DFT results

Br2Se2 in #14
functional: r2SCAN+rVV10
mh* at 8° from [10−1]: 1.2 m_0
hole effective mass at 24° from the normal to the ab plane: 2.1 m_0
effective hole mass parallel to b: 5.6 m_0